Computed values

HfTiAsP (P63mc) by r²SCAN → a-axis length 3.642 Å, lattice parameter c 12.19 Å
Nb<sub>2</sub>Mo<sub>2</sub>S<sub>7</sub>Se (P3m1), Cl<sub>S</sub> (site 1 of 7), 1 in 21 by PET-OMAD-S (machine-learned potential) (remark: doubtful: it includes the strain energy of another functional's geometry) → energy of substitution -0.8 eV
fergusonite LaNbO4 (C2/c), Ta substituting for La, 1 in 4 by r2SCAN+D3(BJ) → total magnetic moment per cell 2 μB, largest atomic spin magnetic moment 0.502 μB
Ag<sub>2</sub>ZnSiS<sub>4</sub> (Pc), Cl<sub>S</sub> (site 2 of 4), 1 in 16 by r²SCAN → energy of substitution 1.7 eV